First-principles data

Li15(NH)7(NH2) [Pc] by r²SCAN -> nearest neighbours (N–H) 1.02 Å, nearest neighbours (Li–N) 1.95 Å
Tl2YNpSe4 [P2/m] by r2SCAN+rVV10 -> nearest neighbours (Y–Se) 2.87 Å, nearest neighbours (Np–Se) 2.93 Å, nearest neighbours (Tl–Se) 3.28 Å
ZnSc4Se3 [Cmmm] by r²SCAN -> nearest neighbours (Zn–Sc) 2.65 Å, nearest neighbours (Sc–Se) 2.73 Å
RbTlAsS3 [C2/m] by r2SCAN+rVV10 -> nearest neighbours (As–S) 2.14 Å, nearest neighbours (Tl–S) 2.95 Å, nearest neighbours (Rb–S) 3.33 Å
Ba8PtGa2 [C2/m] by r2SCAN+rVV10 -> nearest neighbours (Ba–Pt) 3.11 Å, nearest neighbours (Ba–Ga) 3.37 Å
Ag5In2Sn2 [P-1] by r²SCAN -> nearest neighbours (Ag–Ag) 2.85 Å, nearest neighbours (Ag–Sn) 2.89 Å, nearest neighbours (Ag–In) 2.92 Å
LaMg4Cu2 [Cmmm] by r²SCAN -> nearest neighbours (Cu–Cu) 2.44 Å, nearest neighbours (Mg–Cu) 2.73 Å, nearest neighbours (La–Cu) 3.26 Å
silver indium telluride [R3m] by r2SCAN+rVV10 -> nearest neighbours (Ag–Te) 2.71 Å, nearest neighbours (In–Te) 2.71 Å